DFT results

Q: What does LAK give for Ti2CoAl5 [C2/m]?
A: The calculated band gap is 0.00 eV.

Q: What does WC give for Ni2CuSb [P4/mmm]?
A: The calculated band gap is 0.00 eV.

Q: What does HSE06 give for In2B2PAsSb2 [Amm2]?
A: The calculated band gap is 0.00 eV.

Q: What does evGW0@r²SCAN give for Be4Zn2Se5Te [P3m1] (-0.5% biaxial strain in the (0001) plane)?
A: The calculated band gap is 3.42 eV.

Q: What does HSEsol give for LaScNb2Si2 [Ima2] (on the lattice of LuScNb2Si2)?
A: The calculated band gap is 0.00 eV.

Q: What does HSE06 give for MnAl12 [Im-3] (-0.75% biaxial strain in the (001) plane)?
A: The calculated band gap is 0.00 eV.

Q: What does SOGGA give for B3N2Sb [Fmm2]?
A: The calculated band gap is 0.00 eV.

Q: What does HSE12 give for Sb2AlNAs2 [P-3m1]?
A: The calculated band gap is 0.00 eV.

Task: estimate the vdW-DF3-opt1 result for W [Pm-3n].
Answer: calculated band gap 0.00 eV
Experimentally, it has a band gap of 0 eV (β, a metal, no gap).

Q: What does r2SCAN give for CdCN2 [P63/mmc]?
A: The calculated band gap is 2.58 eV.

Q: What does PBEsol give for Mn3Fe2Co2 [R3m] (+1% biaxial strain in the (0001) plane)?
A: The calculated band gap is 0.00 eV.

Task: estimate the HLE17 result for Ti2TaSn [P42/mmc] (-2% biaxial strain in the (001) plane).
Answer: calculated band gap 0.00 eV

Task: estimate the HSE06 result for SrO2 [Pnma] (+1.5% biaxial strain in the (010) plane).
Answer: calculated band gap 4.40 eV

Q: What does AK13 give for Bi2WO6 [C2/m] (-4.5% uniaxial strain along [010])?
A: The calculated band gap is 2.43 eV.

Q: What does r²SCAN0 give for SbS2 [C2/m]?
A: The calculated band gap is 2.59 eV.

Task: estimate the HSE06 result for InGaWO6 [P-31c].
Answer: calculated band gap 4.12 eV

Q: What does r2SCAN give for TiZrTaSe6 [P3m1]?
A: The calculated band gap is 0.00 eV.

Q: What does evGW0@r²SCAN give for GaAl4BP6 [Cm]?
A: The calculated band gap is 2.07 eV.

Q: What does r2SCAN give for LuScMn4C4 [F222] (+2.4% biaxial strain in the (001) plane)?
A: The calculated band gap is 0.00 eV.

Task: estimate the AM05 result for ZrNiGe4 [P4/mmm] (+2% biaxial strain in the (001) plane).
Answer: calculated band gap 0.00 eV

Task: estimate the HSE06 result for HgPbF6 [R-3] (on the lattice of HgRhF6).
Answer: calculated band gap 3.29 eV

Task: estimate the TPSS result for CaScTl6 [P4/mmm].
Answer: calculated band gap 0.00 eV

Q: What does PBEsol give for PdO2F [C2221] (+3% biaxial strain in the (010) plane)?
A: The calculated band gap is 0.00 eV.

Task: estimate the PBEsol+DMFT result for MnFe4 [C2/m] (+1.2% biaxial strain in the (001) plane).
Answer: calculated band gap 0.00 eV

Task: estimate the HSE06+D3 result for C8H12S4 [P-1] (at 4.5 GPa).
Answer: calculated band gap 2.42 eV

Task: estimate the DD-RSH-CAM result for Cs2Tl3I2Br3 [C2/m].
Answer: calculated band gap 4.55 eV

Task: estimate the PBEsol result for WSiO4 [Pmmm] (Pmm2 order with 50% unlike pairs) (remark: doubtful: a label or description may not fit the structure that was computed).
Answer: calculated band gap 0.00 eV

Task: estimate the LDA result for Hf3Rh2PtAl3 [P-62m].
Answer: calculated band gap 0.00 eV

Q: What does r²SCAN+D3(BJ) give for C48H26N20 [P-1] (at 3 GPa) (remark: doubtful: the cell isn't fully relaxed)?
A: The calculated band gap is 0.06 eV.

Task: estimate the HSE06 result for PbZn3S4 [R3m].
Answer: calculated band gap 1.42 eV

Task: estimate the HSE06+D3 result for HfSe3 [P21/m] (+1.5% uniaxial strain along [010], other dimensions held).
Answer: calculated band gap 1.13 eV
In experiments on unstrained HfSe3 (ZrSe3 type, P21/m), the optical gap is 1.02 eV (diffuse reflectance spectroscopy).

Task: estimate the LDA result for VRh8 [I4/mmm] (at 3 GPa).
Answer: calculated band gap 0.00 eV